Computed values

Q: What does r2SCAN+rVV10 with HSE06 band edges give for tetragonal Sm<sub>2</sub>O<sub>2</sub>Te(103) on a tetragonal CuGaSe<sub>2</sub>(101) substrate (remark: 4f levels left out)?
A: The valence offset (film less substrate) is 0.363 eV and the conduction offset (film less substrate) is 1.02 eV.

Task: estimate the r2SCAN+rVV10 result for Im-3m V(111) on Fm-3m Rb2PtCl6(111) (remark: this method failed a lab check: work of separation).
Answer: work of separation 1.71 J/m²

Q: What does r2SCAN with HSE06 band edges give for Ho/AlAs(110) (remark: this method failed a lab check: a barrier's change between two contacts on one III–V crystal; this method failed a lab check: a barrier's change between two nitrides or other such compounds on Si or Ge; 4f levels left out)?
A: The electron barrier is 0.805 eV and the hole barrier is 1.19 eV.

Q: What does r2SCAN+rVV10 give for a Ni(001)/LaInO<sub>3</sub>(100) stack (remark: this method failed a lab check: a work of adhesion's change between two substrates)?
A: The work of separation is 2.05 J/m², the work of adhesion (at most twice the metal's surface energy) is 2.05 J/m² and the contact angle is 107 degrees.